crystal & symmetry & case & method & remark & result \\
\hline
SmInTeSe & R3m & 1 + 1 superlattice & PET-OMat-S (machine-learned potential) & - & elastic Debye temperature 181.8 K \\
NbMoAs2 & Pc & superlattice, 2/2 stacking & WC & doubtful: it includes the strain energy of another functional's geometry & formation energy -0.5 eV/atom \\